DFT results

Within PBEsol on HSE06 geometries, the complex formed by Cl replacing O and an O vacancy in baddeleyite (ZrO₂) (charge +2, spin 1/2, on the O site with 3 Zr at a mean 2.09 Å and the O site with 3 Zr at a mean 2.09 Å, about C1 symmetry, nucleus: Zr with 6 O at 2.05 to 2.27 Å, with the most spin) (remark: hardly checked against measurements for such a metal; the orbital term is left out, and may be large; the isotropic part lacks core polarization) is found to have an axial hyperfine parameter b of ⁹¹Zr (defined by A∥ = a + 2b) of -12.5 MHz.